Formula & Symmetry & Case & Functional & Remark & Result \\
\hline
SrLaAlTiO$_{6}$ & P4mm, #99 & ion: H, by: interstitial, directions: 1 & r2SCAN (on a learned potential's structures, which DFT didn't relax again where its forces were small, with any size correction from that potential's own relaxations) & - & E$_{m}$ (H_i, lowest-barrier path) 0.23 eV \\
BaHf$_{3}$V$_{8}$O$_{24}$ & P$\bar{1}$, #2 & - & hybrid DFT (HSE06) & - & mean atomic volume 14.3 Å3/atom \\
RhTaO4 & I41md & - & hybrid DFT (HSE06) & - & computed VBM–CBM gap 2.75 eV \\
Sm$_{3}$Os$_{4}$Ge$_{13}$ & Pm$\bar{3}$n, #223 & (110) slab & DFT (r2SCAN) & - & work function φ 4.25 eV \\
zinc blende beryllium selenide & F$\bar{4}$3m, #216 & - & the study of doping limits (r2SCAN, against HSE06's band edges) & - & n-type doping limit below the CBM 0.38 eV; p-type dopability limit above the valence band edge -0.71 eV \\
3R-LaCuO$_{2}$ & - & - & the study of doping limits (r2SCAN, against HSE06's band edges) & - & p-type dopability limit above the valence band edge 0.46 eV \\
LiAlSiTeSe$_{3}$ & P1, #1 & - & r2SCAN+rVV10 & - & bulk modulus K 31 GPa \\
Lu2Cr3O12 & Pbcn & - & DFT (r2SCAN) & - & ΔH$_{f}$ -2.46 eV atom⁻¹ \\
Ge$_{2}$TaMoN$_{5}$ & P$\bar{6}$m2, #187 & - & DFT (r2SCAN) & - & calculated density 7.95 g cm⁻³; energy above the convex hull of competing phases 74 meV/atom; cohesive energy of the solid 5.55 eV atom⁻¹; density of states at the Fermi level 0.09 per eV per atom \\
GaAl$_{2}$P$_{3}$ & Cc, #9 & - & DFT (r2SCAN) & - & rigidity modulus 53 GPa; Young's modulus E 134 GPa \\
TeSe & P3$_{2}$21, #154 & point defect H$_{i}$ & r2SCAN+rVV10, against HSE06's band edges & relaxed again to a volume 9% larger than its try's & donor ionization energy ΔE$_{D}$ from the conduction band edge 0.36 eV; acceptor energy level E$_{A}$ measured from the top of the valence band 0.67 eV; min(E$_{T}$ − E$_{V}$, E$_{C}$ − E$_{T}$) for the deepest defect level 0.36 eV; H⁺ interstitial formation energy at the valence band edge 1.05 eV \\
Ba$_{3}$H & P6$_{3}$22, #182 & - & DFT (r2SCAN) & - & total magnetic moment per atom 0.25 μB/atom \\